Ba2GaFe3O8 [P3] by GGA-PBEsol (remark: not the ground state) -> formation energy -1.80 eV per atom
TaW2Mo3Co7 [R3m] by GGA-PBEsol -> formation energy -0.10 eV per atom
Sc4CdCu2Zn [R-3m] by GGA-PBEsol -> formation energy -0.27 eV per atom
Rb2Ag2HfSe4 [C222] by PET-MAD-S 1.6 (machine-learned potential) -> formation energy -1.12 eV per atom
Cr5W2 [I4/mmm] by WC (remark: doubtful: it includes the strain energy of another functional's geometry) -> formation energy 0.11 eV per atom
La4AsS3 [R-3m] by GGA-PBEsol -> formation energy -2.07 eV per atom
HgCd4Se5 [I-4] by GGA-PBEsol -> formation energy -0.49 eV per atom
GaSeF [C2/m] by SCAN+rVV10 -> formation energy -1.51 eV per atom
CoNi5 [Cmmm] by MACE-MPA-0 (machine-learned potential) -> formation energy 0.00 eV per atom
SnGe3 [R3m] by r2SCAN meta-GGA -> formation energy 0.05 eV per atom
Cs2NaMnClF5 [I4mm] by r2SCAN meta-GGA -> formation energy -2.82 eV per atom
PdNi7Ge4 [P-3m1] by HSE06 hybrid DFT (remark: doubtful: it includes the strain energy of another functional's geometry) -> formation energy -0.34 eV per atom
BiSbTe [P4/nmm] by PET-OMat-S (machine-learned potential) -> formation energy 0.04 eV per atom
Rb2Pb3Te5 [C2/m] by PET-MAD-S 1.6 (machine-learned potential) -> formation energy -0.67 eV per atom
BaSbO3 [C2/m] by vdW-DF2 -> formation energy -2.29 eV per atom
CdZn3Se3Te [Imm2] by PET-OMAD-S (machine-learned potential) -> formation energy -0.56 eV per atom
MnAu6Li [C2/m] by MACE-MPA-0 (machine-learned potential) -> formation energy -0.22 eV per atom
Ti2FeIr2CuGa2 [I222] by PET-OMat-S (machine-learned potential) -> formation energy -0.56 eV per atom
tetrafluorogermane [C2/c] by PET-MAD-S 1.6+D3(BJ) (machine-learned potential) -> formation energy -2.54 eV per atom
Hf4MgN2Se [P-6m2] by LAK (remark: doubtful: it includes the strain energy of another functional's geometry) -> formation energy -1.09 eV per atom
HfMnGaC [P-6m2] by WC (remark: doubtful: it includes the strain energy of another functional's geometry) -> formation energy -0.40 eV per atom
WIr5 [Amm2] by vdW-DF3-opt2 (remark: doubtful: it includes the strain energy of another functional's geometry) -> formation energy -0.16 eV per atom
NaAu3HfTe4 [P-43m] by GGA-PBEsol -> formation energy -0.40 eV per atom
La2Ru3CoGa4 [P-4m2] by r2SCAN meta-GGA -> formation energy -0.45 eV per atom